DFT results

rhombohedral BiAlO$_3$, Rh$_{Bi}$ defect, 1 of 8 replaced by HSE06 (remark: doubtful: it includes the strain energy of another functional's geometry) => substitution energy 2.2 eV